Crystal; Method; Remark; Result
amorphous zirconia with a crystalline AlMo overlayer, with 4.5 interfacial O atoms per nm²; DFT (r2SCAN); a learned potential made the glass; "vacuum work function of the electrode cleaved from the insulator 4.616 eV; unrelaxed interfacial separation energy per unit area 2.780 J m-2"
amorphous zirconia with a crystalline beryllium overlayer, with 2 interfacial O atoms per nm²; DFT (r2SCAN); a learned potential made the glass; "vacuum work function of the electrode cleaved from the insulator 4.237 eV; unrelaxed interfacial separation energy per unit area 2.683 J m-2"
amorphous hafnium oxide with a crystalline Ta3TiC4 overlayer; DFT (r2SCAN); a learned potential made the glass; "vacuum work function of the electrode cleaved from the insulator 3.452 eV; unrelaxed interfacial separation energy per unit area 1.777 J m-2"
amorphous hafnium oxide with a crystalline V3Hf overlayer, with 7 interfacial O atoms per nm²; DFT (r2SCAN); a learned potential made the glass; "vacuum work function of the electrode cleaved from the insulator 4.090 eV; unrelaxed interfacial separation energy per unit area 2.848 J m-2"
amorphous alumina with a Cd3Ca overlayer; DFT (r2SCAN); a learned potential made the glass; "vacuum work function of the electrode cleaved from the insulator 2.766 eV; unrelaxed interfacial separation energy per unit area 1.497 J m-2"
amorphous hafnium oxide with a Tc3Pt overlayer; DFT (r2SCAN); a learned potential made the glass; "vacuum work function of the electrode cleaved from the insulator 4.416 eV; unrelaxed interfacial separation energy per unit area 2.538 J m-2"
Ru3Zr on amorphous HfO2; DFT (r2SCAN); a learned potential made the glass; "vacuum work function of the electrode cleaved from the insulator 3.823 eV; unrelaxed interfacial separation energy per unit area 3.280 J m-2"
amorphous zirconia with a crystalline Ti3AlN4 overlayer; DFT (r2SCAN); a learned potential made the glass; "vacuum work function of the electrode cleaved from the insulator 2.371 eV; unrelaxed interfacial separation energy per unit area 2.447 J m-2"
La3Pd on amorphous ZrO2; DFT (r2SCAN); a learned potential made the glass; vacuum work function of the electrode cleaved from the insulator 2.790 eV
crystalline Nb3TaN4 on amorphous HfO2 with 4.5 O/nm² between them; DFT (r2SCAN); a learned potential made the glass; vacuum work function of the electrode cleaved from the insulator 6.110 eV
crystalline Ir3Ru on amorphous ZrO2 with 4.5 O/nm² between them; DFT (r2SCAN); a learned potential made the glass; "vacuum work function of the electrode cleaved from the insulator 6.129 eV; unrelaxed interfacial separation energy per unit area 2.044 J m-2"
amorphous hafnium oxide with a SbW overlayer; DFT (r2SCAN); a learned potential made the glass; "vacuum work function of the electrode cleaved from the insulator 4.394 eV; unrelaxed interfacial separation energy per unit area 0.308 J m-2"
amorphous hafnium oxide with a largely disordered AgSr overlayer, with 4.5 interfacial O atoms per nm²; DFT (r2SCAN); a learned potential made the glass; vacuum work function of the electrode cleaved from the insulator 2.861 eV
crystalline Ta3AlC4 on amorphous ZrO2; DFT (r2SCAN); a learned potential made the glass; "vacuum work function of the electrode cleaved from the insulator 3.521 eV; unrelaxed interfacial separation energy per unit area 1.978 J m-2"
amorphous hafnium oxide with a CrNi overlayer; DFT (r2SCAN); a learned potential made the glass; "vacuum work function of the electrode cleaved from the insulator 4.323 eV; unrelaxed interfacial separation energy per unit area 2.416 J m-2"
largely disordered CaPt on amorphous Al2O3; DFT (r2SCAN); a learned potential made the glass; "vacuum work function of the electrode cleaved from the insulator 2.772 eV; unrelaxed interfacial separation energy per unit area 3.295 J m-2"
amorphous alumina with a Ga3Mo overlayer; DFT (r2SCAN); a learned potential made the glass; "vacuum work function of the electrode cleaved from the insulator 4.302 eV; unrelaxed interfacial separation energy per unit area 0.677 J m-2"
amorphous alumina with a crystalline TaWN2 overlayer, with 7 interfacial O atoms per nm²; DFT (r2SCAN); a learned potential made the glass; vacuum work function of the electrode cleaved from the insulator 5.920 eV
amorphous hafnium oxide with a largely disordered HfPt overlayer; DFT (r2SCAN); a learned potential made the glass; "vacuum work function of the electrode cleaved from the insulator 3.513 eV; unrelaxed interfacial separation energy per unit area 4.141 J m-2"
amorphous zirconia with a Re3Sc overlayer; DFT (r2SCAN); a learned potential made the glass; "vacuum work function of the electrode cleaved from the insulator 3.267 eV; unrelaxed interfacial separation energy per unit area 4.062 J m-2"
amorphous alumina with a largely disordered Tl3Mg overlayer, with 2 interfacial O atoms per nm²; DFT (r2SCAN); a learned potential made the glass; "vacuum work function of the electrode cleaved from the insulator 4.212 eV; unrelaxed interfacial separation energy per unit area 2.216 J m-2"
Y3Hf on amorphous Al2O3; DFT (r2SCAN); a learned potential made the glass; vacuum work function of the electrode cleaved from the insulator 2.985 eV
amorphous alumina with a crystalline titanium trialuminide overlayer; DFT (r2SCAN); a learned potential made the glass; "vacuum work function of the electrode cleaved from the insulator 3.984 eV; unrelaxed interfacial separation energy per unit area 1.690 J m-2"
W3Ta on amorphous HfO2; DFT (r2SCAN); a learned potential made the glass; "vacuum work function of the electrode cleaved from the insulator 4.057 eV; unrelaxed interfacial separation energy per unit area 3.126 J m-2"